Simulation summary

| Crystal | Case | Functional | Remark | Result |
|---|---|---|---|---|
| V_O with added H near the a-SiO₂/a-InGaZnO₄ interface (model 2) | 5.7 Å deep in a-SiO₂, measured from interface 1 | TASK | one site in one model; the same calculation in HSE06 missed its lab check | E_t − E_v (+1/0), a-InGaZnO₄ 2.38 eV |
| gas-phase reaction MoCl5(NHMe2) → MoCl5 + HNMe2 | - | a collision-limit estimate on r2SCAN-D4//PBE0-D3(BJ) | not checked against measurements | log₁₀ of the upper-bound high-pressure-limit rate coefficient in s⁻¹ at 200 °C 6.9; log₁₀ of the upper-bound high-pressure-limit rate coefficient in s⁻¹ at 300 °C 8.9; log₁₀ of the upper-bound high-pressure-limit rate coefficient in s⁻¹ at 400 °C 10.4 |